Computed values

compound	case	method	remark	total energy with respect to the polar structure [meV per 8-atom cell]
an NbOI2-type monolayer of NbOFCl (Cl and F on alternate bridges, with the metals paired across Cl)	in a form with the cell's two metals shifted opposite ways, on the polar form's lattice	r²SCAN+rVV10	not checked against measurements	-4.7